First-principles data

| crystal | system | functional | remark | lower bound on log10 of the ratio of uptake rates, W(110) to SiO₂, at 250 °C | lower bound on log10 of the ratio of uptake rates, W(110) to SiO₂, at 400 °C | lower bound on log10 of the ratio of uptake rates, W(110) to SiO₂, at 550 °C | upper end of the range of log10(rate on W(110) / rate on SiO₂) for uptake at 250 °C | upper end of the range of log10(rate on W(110) / rate on SiO₂) for uptake at 400 °C | upper end of the range of log10(rate on W(110) / rate on SiO₂) for uptake at 550 °C |
|---|---|---|---|---|---|---|---|---|---|
| bare W(110) versus amorphous SiO2 with 4.1 OH per nm² | initial uptake of WCl5 after the inhibitor acetylacetone (enol) (100 Pa; a full layer wherever it stays), precursor at 10 Pa | transition-state theory on r2SCAN+rVV10 (no better than guessing on published processes) | this method missed its lab check on sticking probabilities; first steps on ideal surfaces, not a film's selectivity; one patch of a glass that a learned potential made; the limits are for a further step that takes 1 s or no time; the slab has a lower form; this approach missed its lab check on selectivity; uptake on W(110) is rough | -9.5 | -10.8 | -11.3 | -3.8 | -3.3 | -2.7 |